DFT results

Within HSE06, an interstitial Li atom (Li(i)) in cubic ordered ZnSe0.25S0.75 [P-43m] (chemically ordered alloy) is found to have a dNN(Li–S) at q = +1 of 2.34 Å.

Within HSE06, interstitial Li in zinc-blende CdS [F-43m] is found to have a dNN(Li–S) at q = +1 of 2.46 Å.